We ran r2SCAN+SOC on a Tl-for-Al substitution in calcium nickel aluminum silicide (Ca₂Ni₃AlSi₄) (space group P-4m2) (1 in 4) and found that its density of states N(E) averaged over approximately EF ± 0.4 eV is 0.382 states/eV per atom.
When a neutral Sc vacancy (13-fold site) in Sc8Te (space group P-62m) (27-atom cell) is calculated with HSE06, the density of states N(E) averaged over approximately EF ± 0.4 eV is 0.754 states/eV per atom.
We ran r2SCAN+rVV10 on Hf₆Fe₅Ni intermetallic (space group C2/m) and found that its density of states N(E) averaged over approximately EF ± 0.4 eV is 0.575 states/eV per atom.
We ran HSE06 on a Co-for-Ni substitution in zirconium nickel germanide (Zr₂NiGe₂) (space group C2/m) (1 in 6) and found that its density of states N(E) averaged over approximately EF ± 0.4 eV is 0.336 states/eV per atom.
When A15-type V₃Ge is calculated with BLYP, the density of states N(E) averaged over approximately EF ± 0.4 eV is 1.328 states/eV per atom.
We ran HSEsol on Sr substituting for Ba (6-fold site) in Ba8AuN2 (space group C2/m) (6.25% Sr) and found that its density of states N(E) averaged over approximately EF ± 0.4 eV is 0.692 states/eV per atom.
When a neutral vacancy on the Pt sublattice in Hf₆PtBi intermetallic (space group Pm-3) (32-atom cell) is calculated with PBEsol, the density of states N(E) averaged over approximately EF ± 0.4 eV is 0.881 states/eV per atom.
When an In-for-Al substitution in AuAl intermetallic (space group P-6m2) (8.33% In) is calculated with r2SCAN+D4, the density of states N(E) averaged over approximately EF ± 0.4 eV is 0.256 states/eV per atom.
We ran LDA on a neutral vacancy on the Sc sublattice in Y₅ScAl₄ intermetallic (space group P4/mmm) (40-atom cell) and found that its density of states N(E) averaged over approximately EF ± 0.4 eV is 0.783 states/eV per atom.
We ran r2SCAN on neutral Cu in an interstitial position in barium osmium bismuth oxide (BaOsBiO₆) (space group P312) (27-atom cell) and found that its density of states N(E) averaged over approximately EF ± 0.4 eV is 0.184 states/eV per atom, its spin polarisation of the electronic states near the Fermi level is 81.55 %, its total spin magnetic moment of the cell is 4 μ_B and its maximum local spin moment is 0.765 μ_B.
We ran PBEsol on a neutral vacancy on the Ti sublattice (site 1 of 2) in ordered Hf₀.₅Ti₁.₅NbC₃ (space group C2/m) (36-atom cell) and found that its density of states N(E) averaged over approximately EF ± 0.4 eV is 0.273 states/eV per atom.
We ran LDA on neutral F in an interstitial position in zinc indium telluride (ZnIn₅Te₈) (space group C2) (28-atom cell) and found that its density of states N(E) averaged over approximately EF ± 0.4 eV is 0.264 states/eV per atom.
When a Te-for-Sb substitution in ordered YAs₀.₇₅Sb₀.₂₅ (space group Cmmm) (1 in 4) is calculated with LDA, the density of states N(E) averaged over approximately EF ± 0.4 eV is 0.146 states/eV per atom.
When neutral Cu on the Al site in HfCuGaAl intermetallic (space group Pmmm) (32-atom cell) is calculated with HSEsol, the density of states N(E) averaged over approximately EF ± 0.4 eV is 0.289 states/eV per atom.
We ran HSE06 on a neutral vacancy on the Al sublattice (14-fold site) in RhPt₄Al₅ intermetallic (space group P4/m) (30-atom cell) and found that its density of states N(E) averaged over approximately EF ± 0.4 eV is 0.351 states/eV per atom.
When ordered LaZn₂Sn₀.₅Ge₁.₅ (space group C222) is calculated with HSE06, the density of states N(E) averaged over approximately EF ± 0.4 eV is 0.308 states/eV per atom.